Calculated properties

r2SCAN+rVV10 run on Au on Re(0001) in pseudomorphic registry finished: ε_∥ vs. own fcc (111) (+ tensile, − compressive) = -5.1 %
LAK on r2SCAN geometries run on amorphous In-Ga oxide (In:Ga = 1:1), O atom (bonded to 2 In and 2 Ga; 2.78 Å from the defect) at an O vacancy holding one H (charge +1; as H on metal; the missing O was bonded to 3 In and 1 Ga; nearest metals Ga at 1.8 Å, In at 2.3 Å, In at 2.4 Å, Ga at 3.2 Å and In at 3.3 Å) (remark: such values missed their lab check; a learned potential made the glass; the sign means little, as η is near 1) finished: ¹⁷O quadrupolar coupling constant C_Q = 2.31 MHz
CCSD(T)//ωB97X-D3(BJ) run on gaseous GeCl2(PH3), name: dichloro(phosphine)germanium (remark: not checked against measurements) finished: vertical ionization energy = 9.31 eV, ionization energy (adiabatic) = 8.63 eV, EA_ad (anion is a loosely bound fragment complex) = 1.25 eV, VDE (fragmented anion, loosely held together) = 1.80 eV
r2SCAN run on Ta at the Cu(111)/TaN(0001) coincidence interface with N-terminated WC-type TaN, solute on an Cu site, 0.3 Å from the interface, 0.66 nm²/solute, 4:3 matched surface cells, rotated 30°, TaN strained by -0.6%/-0.6% (remark: not checked against measurements; an idealized interface, with no sites tried inside the TaN; the two sides sheared, so it depends on the coverage) finished: energy of the segregated solute minus that of the solute on a substitutional site in bulk Cu = -3.03 eV
RPBE run on D023 ZrAl3, tetragonal D0₂₃ phase, Pearson symbol tI16 (remark: not checked against measurements) finished: aa component of the squared intraband plasma frequency, (ħω_p,aa)² = 21.6 eV², cc component of the squared intraband plasma frequency, (ħω_p,cc)² = 11.2 eV²
HSE06-D3//r2SCAN+rVV10 run on O adatom on a bare In0.5Ga0.5As(110) slab, 0.69 adsorbates per nm² (remark: the same calculation in r2SCAN+rVV10 missed its lab check; the alloy is an ordered stand-in; a bond of the surface opens) finished: adsorption energy E_ads (negative = exothermic) = -4.31 eV, adsorption energy relative to ½ O2 = -1.59 eV
r2SCAN on r2SCAN+rVV10 geometries run on clean m-HfO2(-111), C atom (bonded to O and 2 C) of intact adsorbed acetylacetone (enol), adsorbate coverage of 0.76 per nm² (remark: at best metastable, as a reacted form is lower) finished: Bader atomic charge q(C) in the electronic ground state = 0.59 e, Bader charge of C with the core hole (hole charge included) = -0.50 e, Bader electrons gained by the adsorbate upon core-hole creation (overestimates the charge transfer) = 0.28
LAK on r2SCAN geometries run on a-InGaZnO4 at a low density of 5.24 g/cm³, O atom (bonded to 3 In and 1 Zn; 2.60 Å from the defect) at interstitial H (charge -1; as H on metal; nearest metals Zn at 1.8 Å, In at 1.9 Å, In at 2.8 Å, Ga at 2.8 Å and In at 3.1 Å) (remark: such values missed their lab check; a learned potential made the glass; usually not the lowest form at this charge) finished: ¹⁷O quadrupolar coupling constant C_Q = 2.93 MHz
DD-PBE0 + transition-state theory with r2SCAN prefactors run on molecular H2 interstitial defect in amorphous InZnO (In/Zn = 1/1), averaged over void-adjacent sites (remark: a learned potential made the glass; not checked against measurements) finished: log10 rate of the lowest-barrier H2 diffusion hop, in s⁻¹, charge state 0, T = 100 °C = -2.8, log10 rate of the lowest-barrier H2 diffusion hop, in s⁻¹, charge state 0, T = 250 °C = 1.5, log10 rate of the lowest-barrier H2 diffusion hop, in s⁻¹, charge state 0, T = 400 °C = 3.9
optB88-vdW//rev-vdW-DF2 run on reaction Ru(chd)(CO)3* + O* → Ru(cyclo[CH2CHCHCHCHCH])(CO)3* + OH* on Ru(10-11), chd: 1,3-cyclohexadiene (remark: the same calculation in rev-vdW-DF2 missed its lab check; a lower path, on which other bonds change too, may exist) finished: E_TS − E_IS, with the reactants adsorbed separately as the initial state = 1.62 eV
rev-vdW-DF2 run on the reaction AlClF2* → AlClF* + F* on Al-terminated RuAl(100) finished: stretched Al-F bond length in the TS geometry (bond breaking) = 3.24 angstrom, magnitude of the TS imaginary frequency with the slab atoms held fixed = 103 cm-1, Q_ads^TS (Bader, net) = -0.71 e, zero-point energy correction to the forward activation energy = -0.03 eV
r2SCAN ΔSCF on r2SCAN+rVV10 geometries run on bare Ir(111) slab, surface Ir atom (bonded to 9 Ir, and to C of the adsorbate; 0.1 Å above the adsorbate-free surface's top heavy atom; one of 2 alike) beside reacted CH2 (split into CH (on Ir) and H (on Ir)), adsorbate coverage of 0.98 per nm² (remark: other products may be lower) finished: Ir 4f7/2 binding energy (referenced to the Fermi level, calibrated to one measured line) = 60.58 eV, ΔBE(Ir 4f7/2) vs. the substrate peak = -0.23 eV, Ir 4f7/2 BE shift from the substrate line (initial-state part only) = -0.30 eV, core-hole screening contribution to the Ir 4f7/2 BE shift relative to the substrate signal = 0.07 eV